Simulation summary

Zr₃US₄Se₄ (Pm) / MACE-MPA-0 (machine-learned potential) / enthalpy of mixing ΔH<sub>mix</sub> from the Pnma end members USSe and ZrSSe 23.72 meV atom⁻¹